Simulation summary

crystal; symmetry; system; functional; result
Sr-Rh-Zn compound SrRh2Zn; R-3m; -; r2SCAN; "reflectance at 450 nm 41 %; reflectance at 550 nm 43 %; reflectance at 633 nm 45 %; reflectance at 650 nm 47 %"
Cs2SrMgF6; P4/mmm; -; r2SCAN; energy separation between the two highest valence bands 0.00 eV
Zr-Nb-Ru compound Zr2Nb3Ru; P63/mmc; recoil-free γ-ray resonance absorption by ruthenium-99; r2SCAN; "isomer shift (IS) at the Ru site relative to Ru metal 0.21 mm/s; Ru quadrupole coupling constant 0.58 mm/s; main component V_zz of the EFG tensor at Ru 7.48 ×10²¹ V/m²; EFG asymmetry parameter η at the Ru site 0.00"
rubidium potassium thallium iodide Rb3KTl2I6; C2/m; -; r²SCAN+rVV10; conduction-band effective mass 0.58 m_0
thallium lead manganese chloride TlPbMnCl5; C2/c; -; r²SCAN+U+rVV10; magnetic moment 0.00 μ_B/atom
beta-GaS; P63/mmc; -; r²SCAN+rVV10; energy separation between the two highest valence bands 1.05 eV
SrCaMnTiO6; P4mm; -; r²SCAN+U; enthalpy of formation -2.96 eV atom⁻¹
chlorothiazide form I (C7H6O4N3S2Cl); -; -; r²SCAN+rVV10; enthalpy of formation -0.33 eV atom⁻¹